Ge10PbSn5 (#156), under biaxial strain of -1% in the (0001) plane | PBEsol (remark: doubtful) | energy difference ΔE with respect to the unstrained lattice: 2.248 meV atom⁻¹
In2Se6Zn3 (#146), +2.25% uniaxial deformation along [11-20] | MACE-MPA-0 (machine-learned potential) | energy difference ΔE with respect to the unstrained lattice: 2.185 meV atom⁻¹ | axial stress under uniaxial loading (tensile positive): 1.169 GPa
O4PtSn (#65), under biaxial strain of -0.75% in the (100) plane | PBEsol | energy difference ΔE with respect to the unstrained lattice: 2.296 meV atom⁻¹ | avg. in-plane stress (+ = tension): -4.387 GPa
epsilon-Ti2N (P42/mnm), -1.2% biaxial strain in the (110) plane | SevenNet-l3i5 (machine-learned potential) | energy difference ΔE with respect to the unstrained lattice: 4.703 meV atom⁻¹ | avg. in-plane stress (+ = tension): -5.137 GPa
ordered K0.5Na0.5SrCl3 (#146), under biaxial strain of -2.4% in the (10-10) plane | r2SCAN | energy difference ΔE with respect to the unstrained lattice: 3.498 meV atom⁻¹ | avg. in-plane stress (+ = tension): -0.656 GPa
Mo3RuIrPt (Amm2), +2.4% uniaxial strain along [001] | PET-OMat-S (machine-learned potential) | energy difference ΔE with respect to the unstrained lattice: 6.467 meV atom⁻¹ | axial stress under uniaxial loading (tensile positive): 5.748 GPa
LaO4Y2 (#63), under biaxial strain of -1.5% in the (001) plane | HISS | energy difference ΔE with respect to the unstrained lattice: 6.157 meV atom⁻¹ | avg. in-plane stress (+ = tension): -4.463 GPa
Ni2SeTeY7 (#44), +1% uniaxial deformation along [001] | HSE06 | energy difference ΔE with respect to the unstrained lattice: 0.579 meV atom⁻¹ | axial stress under uniaxial loading (tensile positive): 0.672 GPa
Cr3Fe (Cmcm), -1.6% biaxial strain in the (001) plane | PET-OMat-S (machine-learned potential) | energy difference ΔE with respect to the unstrained lattice: 6.719 meV atom⁻¹ | avg. in-plane stress (+ = tension): -6.054 GPa
NaLaTi2O6 (P4/mmm), +0.8% uniaxial strain along [110] | r2SCAN | energy difference ΔE with respect to the unstrained lattice: 0.561 meV atom⁻¹ | axial stress under uniaxial loading (tensile positive): 2.131 GPa
Ge2O6PbSr (#225), -0.75% uniaxial deformation along [111] | vdW-DF3-opt2 | energy difference ΔE with respect to the unstrained lattice: 0.731 meV atom⁻¹ | axial stress under uniaxial loading (tensile positive): -2.569 GPa
Al6CoCu3 (#156), -1.5% uniaxial deformation along [1-100] | EAM (force field) | energy difference ΔE with respect to the unstrained lattice: 0.345 meV atom⁻¹ | axial stress under uniaxial loading (tensile positive): -0.550 GPa